First-principles data

Within TASK, the silver scandium selenide AgScSe2 [I-42d, #122] is found to have a me* of 1.27 m_0.